Task: estimate the LAK result for La$_5$PdSn$_2$ in I4/mmm (remark: doubtful: it includes the strain energy of another functional's geometry).
Answer: mixing enthalpy with respect to Pm$\bar{3}$m Pd$_3$Sn and Pm$\bar{3}$m La$_3$Sn -18.00 meV per atom